According to hybrid DFT (HSE06), the Rh₅Cu (1 1 0) surface (P4/mmm) (7.6 Å film) has a computed band gap of 0.00 eV. According to HSEsol, Sc₂BiSbTe₆ (Pm) has a computed band gap of 1.02 eV. According to BLYP, ZrSiO₄ (C2/c) has a computed band gap of 4.17 eV. In the lab, ZrSiO4 (body-centred tetragonal, I41/amd) shows a band gap of 6.5 eV (approximate). According to hybrid DFT (HSE06), the (110) surface of Ca3ZrPd4 (P4/mmm) (4.8 Å film) has a computed band gap of 0.00 eV. At the BEEF-vdW level, Ni₂C (I4/mcm) shows a computed band gap of 0.00 eV. According to MS-PBEl, the Ba₂CuO₃ (1 0 0) surface (Immm) (7.5 Å film) has a computed band gap of 0.00 eV. According to DFT (r2SCAN), GaB₄As₅ (Imm2) has a computed band gap of 0.69 eV. At the HSE03 level, Ti₂WRh (P4/mmm) shows a computed band gap of 0.00 eV. According to MS-B86bl, the (10-11) surface of Au2SnSb2 (R-3m) (10.6 Å film) has a computed band gap of 0.00 eV. At the DFT (PBEsol) level, RbIF (Fmmm) shows a computed band gap of 1.41 eV. At the DFT (PBEsol) level, a (001)-cut slab of InI₂ (about 11 Å thick, with Cl for the outermost I) shows a computed band gap of 1.94 eV. According to hybrid DFT (HSE06), CsRbIn₂O₂ (Cm) has a computed band gap of 1.31 eV. According to hybrid DFT (HSE06), Sc6BiSe3 (P21/m) has a computed band gap of 0.00 eV. At the MS-PBEl level, PbHgSeS (Pm) shows a computed band gap of 0.66 eV. According to TM, SrMg4Ge3 (P4/mmm) (remark: doubtful: the cell isn't fully relaxed) has a computed band gap of 0.00 eV. According to DFT (PBEsol), the Ba₃LaO₄ (0 1 0) surface (C2/m) (3.8 Å film) has a computed band gap of 0.00 eV.